Simulation summary

[PET-OMat-S (machine-learned potential)] CoNi₂Sn₆ (space group Immm): lowest optical phonon at the zone centre (negative if imaginary) = 63.38 cm⁻¹
[DFT-r2SCAN] tetragonal PdO (space group P42/mmc): lowest optical phonon at the zone centre (negative if imaginary) = 156.3 cm⁻¹
[MACE-MPA-0 (machine-learned potential)] HfZrTi₂N₄ (space group Pmmm), -0.8% isotropic strain within the (010) plane: lowest optical phonon at the zone centre (negative if imaginary) = 99.10 cm⁻¹
[DFT-PBE] InAl₂P₂As (space group P3m1), [11̄00]–[112̄0] shear strain: +3.38%: lowest optical phonon at the zone centre (negative if imaginary) = 54.90 cm⁻¹
[DFT-PBE] Sn₂GeSi₃N₈ (space group Pm): lowest optical phonon at the zone centre (negative if imaginary) = 86.49 cm⁻¹
[DFT-r2SCAN] Ga₂AlAs₂Sb (space group P3m1), ε = +1.5% along [112̄0], all other strain components zero: lowest optical phonon at the zone centre (negative if imaginary) = 50.56 cm⁻¹
[PET-OMat-S (machine-learned potential)] MoNi₂Cu (space group Fm3̄m): lowest optical phonon at the zone centre (negative if imaginary) = 167.7 cm⁻¹
[SevenNet-0+D3(BJ) (machine-learned potential)] PbLaScO4 (space group I4mm): lowest optical phonon at the zone centre (negative if imaginary) = -66.18 cm⁻¹
[MACE-MPA-0 (machine-learned potential)] CuRhAl (space group P3m1): lowest optical phonon at the zone centre (negative if imaginary) = 90.57 cm⁻¹
[GFN1-xTB (tight binding)] CuPt-ordered In₂PAs (space group R3m), +0.5% [0001] uniaxial strain: lowest optical phonon at the zone centre (negative if imaginary) = 29.65 cm⁻¹
[MACE-MPA-0 (machine-learned potential)] GaAl2Sb3 (space group I-4m2), +1% uniaxial strain along [001]: lowest optical phonon at the zone centre (negative if imaginary) = 59.63 cm⁻¹
[DFT-PBEsol] SiGeO4 (space group I41md), -1% uniaxial strain along [001]: lowest optical phonon at the zone centre (negative if imaginary) = 180.1 cm⁻¹
[MACE-MPA-0 (machine-learned potential)] V₃Mn₃Pb₂ (space group Pm): lowest optical phonon at the zone centre (negative if imaginary) = 49.07 cm⁻¹
[DFT (LDA)] HgTe (space group F-43m), -1.6% uniaxial strain along [110]: lowest optical phonon at the zone centre (negative if imaginary) = 118.9 cm⁻¹
[MACE-MPA-0 (machine-learned potential)] CdZnO₂ (space group P3m1), same cell size and shape as HgZnO₂: lowest optical phonon at the zone centre (negative if imaginary) = 70.94 cm⁻¹
[PW91] Ba₂PbSnO₆ (space group P4/mmm): lowest optical phonon at the zone centre (negative if imaginary) = 59.39 cm⁻¹